Simulation summary

Q: What does optB88-vdW give for Ca2OsBiO6 (R-3) (-3% biaxial strain in the (0001) plane)?
A: The maximum atom-resolved spin moment is 1.800 μ_B.